Computed values

SevenNet-0 (machine-learned potential) predicts that monoclinic Ag8Sn3 (C2/m) has an E_form of -0.03 eV/atom. DFT-r2SCAN predicts that orthorhombic ordered Cs2AuAs0.5Sb0.5 (Amm2) has an E_form of -0.63 eV/atom. DFT-PBEsol gives tetragonal AgZnVO4 (I-4) an E_form of -1.63 eV/atom. r2SCAN+D3(BJ) predicts that trigonal SnV2S5Te (P3m1) has an E_form of -0.64 eV/atom.